DFT results

DFT-r2SCAN predicts that ordered ZrVSi0.25Ge0.75 (#107) (remark: without LO-TO splitting) has an ω_max(Γ) of 370 cm⁻¹.